First-principles data

compound & space group & system & method & remark & magnetization M [μB/atom] \\
\hline
Al1 Mn2 Pb1 & P4/mmm & - & GGA-PBEsol & doubtful: the cells may differ in a second way, such as a distortion that only some of them made, so their differences needn't come from the stated change & 1.5 \\
B1 Co1 & P-6m2 & on the lattice of RuB & mTASK & - & 0.6 \\